an O vacancy in amorphous InGaZnO4 of low density (5.24 g/cm³), 168-atom sample no. 3
functional: r2SCAN meta-GGA
remark: a learned potential made the glass; not checked against measurements; corrected for the glass's own relaxation
activation energy for long-range migration out of the deepest trap site, charge +2: 1.60 eV